First-principles data

[r2SCAN+rVV10] one NH3 molecule on free-standing monolayer h-BN with a 13-atom hole of the three rings about one B, singly H-terminated at all 9 rim atoms, at the maximum of the minimum-energy path through the sheet: maximum N-H bond length of the molecule = 1.017 Å, pore expansion ⟨Δr∥⟩ (mean in-plane displacement of the nearest atoms, positive away from the guest) = -0.01 Å, maximum displacement of the membrane atoms = 0.85 Å, energy cost of deforming the sheet = 0.02 eV, total magnetic moment μ_tot (spin contribution) = 0.00 Bohr magnetons